First-principles data

crystal  case  functional  density of states within about 0.2 eV of the Fermi energy [states/eV per atom]
Au  (111) surface slab, roughly 12 Å in thickness, outermost Au sites occupied by Pd  PBEsol  0.577